orthorhombic tantalum niobium vanadium oxide Ta2NbVO10 in Amm2, #38, neutral oxygen vacancy (Vac_O) (site 1 of 6), 28-atom cell by HSE06 -> largest shift of a host atom 0.566 Å
RuCuAl2 in Fm-3m, Ge substituting for Al, 1 in 16 by SOGGA -> substitution energy 0.97 eV
tetragonal BaGe2P2 in P42mc, #105 by r2SCAN -> lattice constant a 7.661 Å, lattice constant c 8.538 Å [experimental value: a = 7.618, c = 8.5 Å (single crystal, X-ray diffraction)]
monoclinic MgSc2CSn in P2/m, #10, zinc-for-magnesium substitution (Zn_Mg), 1 in 6 by PBEsol -> substitution energy 0.58 eV
Ti2GaGe3 in Pm by MACE-MPA-0 (machine-learned potential) -> volume 16.0 Å³ per atom
tetragonal barium uranium copper oxide Ba2UCuO6 in I4/m, #87, fluorine-for-oxygen substitution (F_O) (4-fold site), 1 in 18 by r2SCAN -> calculated gap between filled and empty levels 0.000 eV
tetragonal strontium gold nitride Sr4Au2N in I4/mmm, #139, (100) facet, 7.6 Å film by PBEsol -> surface energy 0.51 J/m²
Hf5Fe4Cu in P4/mmm, (110) surface, 8.7 Å film by PBEsol -> surface energy 2.25 J/m²
layered perovskite distrontium ruthenate by HISS+SOC (remark: doubtful) -> calculated smallest direct gap 2.054 eV
trigonal Ga2BP3 in P3m1, #156, neutral boron vacancy (V_B) (site 2 of 2), 48-atom cell by LDA (remark: doubtful: the moment doesn't fit the electron count, so bands are partly filled on this k-mesh) -> net spin moment of the cell 0.537 μB, largest spin moment on one atom 0.045 μB
AgInTe2 in I-42d, Rh substituting for Ag, 1 in 10 by r2SCAN+D3(BJ) -> net spin moment of the cell 2 μB, largest spin moment on one atom 1.091 μB
Rh8Pt3 in C2/m, neutral Rh vacancy (site 2 of 4), 33-atom cell by rSCAN -> density of states within about 0.4 eV of the Fermi level 1.427 states/eV per atom
trigonal Pd-Au-In-Sn compound PdAu3In3Sn3 in P3m1, #156 by r2SCAN -> volume 22.9 Å³ per atom
Ti in P6/mmm, Bi substituting for Ti (11-fold site), 1 in 36 by PBEsol -> substitution energy 0.24 eV
monoclinic Hf-Nb-Sn compound HfNb2Sn in P21/m, #11, (010) facet, 7.2 Å film by HSE12s (remark: doubtful: it includes the strain energy of another functional's geometry) -> surface energy 2.19 J/m²
tetragonal Mg-Ti-Pd compound MgTiPd in P4/nmm, #129, niobium-for-titanium substitution (Nb_Ti), 1 in 8 by optB88-vdW -> density of states within about 0.4 eV of the Fermi level 0.573 states/eV per atom
trigonal Ir-Rh-Pd compound IrRhPd in P-3m1, #164, (10-11) facet, 9.2 Å film by r2SCAN -> density of states within about 0.2 eV of the Fermi level 1.361 states/eV per atom
YSc4Ir5 in P4/mmm, (101) surface, 9.5 Å film by HSE06 -> calculated band gap 0.00 eV
NbPdGe in P-62m, neutral Ge vacancy (next to 6 Nb and 3 Pd), 27-atom cell, from the pure elements by PBEsol -> defect formation energy 3.14 eV
monoclinic Mg3Zn2SSe4 in C2, #5 by PET-MAD-S 1.6 (machine-learned potential) -> shear modulus (Hill average) 22.34 GPa, Young's modulus (Hill average) 59.01 GPa, highest zone-centre vibration of the computed cell 332.0 cm⁻¹, energy of mixing from Zn5SSe4 and Mg5SSe4 in the I-4 structure 13.40 meV/atom, Poisson's ratio (Hill average) 0.321, longitudinal speed of sound in a polycrystal 4.720 km/s
Pb4Cd2Se3Te3 in Cm, neutral Pb vacancy (site 2 of 4), 36-atom cell by TASK -> calculated widest gap near the Fermi level 1.245 eV, calculated gap between filled and empty levels 0.000 eV
La6CSb2, (111)-oriented film, about 12 Å thick (on the ordered crystal's own axes), with Gd for the outermost La by HSE12s -> work function 3.35 eV
Ba3IrO6 in C2/m by r2SCAN -> energy of formation -2.25 eV per atom
orthorhombic zirconium tin selenide ZrSnSe4 in Pmn21, #31 by rVV10 -> density of states within about 0.4 eV of the Fermi level 0.368 states/eV per atom, shear modulus (Hill average) 12.77 GPa, Young's modulus (Hill average) 34.10 GPa, Poisson's ratio (Hill average) 0.335
trigonal calcium scandium copper germanide CaScCu2Ge2 in P-3m1, #164 by MACE-MPA-0 (machine-learned potential) -> energy of formation -0.57 eV per atom
zircon-type scandium vanadate in I41/amd, #141 by SCAN (remark: doubtful: it includes the strain energy of another functional's geometry) -> energy of formation -3.21 eV per atom
NaCl-type neptunium antimonide, (001) facet, 12.2 Å film by PBEsol -> surface energy 0.78 J/m²
MgY2Te4 in C2/m, (010) surface, 6.4 Å film by PBEsol -> ionization potential 5.12 eV
cubic chromium cobalt germanide Cr2CoGe in F-43m, #216, (110) facet, 6.0 Å film by r2SCAN (remark: doubtful) -> net moment 1.58 μB per atom
Zr2NiCu in P21/m, (010) surface, 4.1 Å film by HSE06 -> calculated band gap 0.00 eV
hexagonal V-Ru-Ir compound V2Ru3Ir3 in P-6m2, #187, neutral ruthenium vacancy (Vac_Ru), 24-atom cell by HSE06 -> density of states within about 0.4 eV of the Fermi level 0.642 states/eV per atom
monoclinic hafnium platinum sulfide Hf3PtS8 in P2/m, #10 by rVV10 -> lowest optical phonon at the zone centre (negative if imaginary) 41.94 cm⁻¹